Calculated properties

We ran GGA-PBEsol on NaLi2H3 (P-3m1) (+2% uniaxial strain along [11-20], other dimensions held) and found that its mean nearest-neighbor separation is 2.108 Å, its distance from lithium to the closest atom in its first coordination shell is 2.071 Å and its first-shell Li bond distance (max.) is 2.105 Å. We ran GGA-PBEsol on LiLaZn$_4$Ge$_4$ (P4mm) (+3% uniaxial strain parallel to [110]) and found that its avg. transverse strain ε$_T$ is -0.901 %. We ran r²SCAN on KBiHf$_2$O$_6$ (Amm2) and found that its calculated minimum direct band gap is 4.427 eV. When Nb$_2$CuAl (Pmmm) (+1% (001) biaxial strain) is calculated with WC, the calculated electronic band gap is 0.00 eV. We ran rev-vdW-DF2 on Pb4SSe2Te (Pm) and found that its volume is 30.4 Å^3/atom. When Ba$_4$Ti$_2$PtO$_{10}$ (Cmce) (+2% uniaxial strain parallel to [010]) is calculated with GGA-PBEsol, the first-shell O bond distance (max.) is 2.037 Å and the avg. transverse strain ε$_T$ is -0.624 %. We ran GGA-PBEsol on anti-CdI2-type dititanium oxide (under an applied pressure of 6 GPa) and found that its density of states within about 0.2 eV of the Fermi energy is 0.348 states/eV per atom, its Fermi-surface average of v$_F$ is 3.774 10⁵ m/s, its direction-averaged Drude plasma frequency is 3.689 eV, its in-plane Drude plasma frequency is 3.015 eV, its c-axis unscreened plasma energy is 4.760 eV and its directionally averaged resistivity–mean free path product is 16.10 10⁻¹⁶ Ω m². We ran PET-MAD-S 1.6 (machine-learned potential) on NaCl-type hafnium carbide (+1% (110) biaxial strain) and found that its E$_{strained}$ − E$_{unstrained}$ is 3.798 meV/atom and its avg. in-plane stress (+ = tension) is 4.833 GPa.